Simulation summary

1. isolated neutral H–Ge atom pair, zero of energy at infinitely separated atoms, lowest electronic state obtained: scalar-relativistic r2SCAN (remark: not checked against measurements) interaction energy (0.6 Å apart) 42.90 eV, interaction energy (0.7 Å apart) 25.67 eV, interaction energy (0.8 Å apart) 14.75 eV, interaction energy (0.9 Å apart) 7.823 eV, interaction energy (1 Å apart) 3.425 eV, interaction energy (1.1 Å apart) 0.661 eV
2. an isolated pair of neutral Ar and Cu atoms, lowest electronic state found, relative to the separate atoms: scalar-relativistic Hartree-Fock (remark: not checked against measurements) interaction energy (0.5 Å apart) 1007.0 eV, interaction energy (0.6 Å apart) 545.3 eV, interaction energy (0.7 Å apart) 301.1 eV, interaction energy (0.8 Å apart) 176.9 eV, interaction energy (0.9 Å apart) 110.3 eV, interaction energy (1 Å apart) 71.75 eV
3. isolated neutral Cr–Hg atom pair, zero of energy at infinitely separated atoms, lowest electronic state obtained: scalar-relativistic LDA (remark: not checked against measurements) interaction energy (0.7 Å apart) 749.7 eV, interaction energy (0.8 Å apart) 437.8 eV, interaction energy (0.9 Å apart) 267.0 eV, interaction energy (1 Å apart) 168.1 eV, interaction energy (1.1 Å apart) 108.6 eV, interaction energy (1.2 Å apart) 72.01 eV
4. isolated neutral He–Ne atom pair, zero of energy at infinitely separated atoms, lowest electronic state obtained: scalar-relativistic MP2 (remark: the same calculation in r2SCAN missed its lab check on noble gases' repulsion below 80 eV) interaction energy (0.05 Å apart) 4238.3 eV, interaction energy (0.07 Å apart) 2733.3 eV, interaction energy (0.1 Å apart) 1661.8 eV, interaction energy (0.125 Å apart) 1185.9 eV, interaction energy (0.15 Å apart) 880.6 eV, interaction energy (0.2 Å apart) 521.4 eV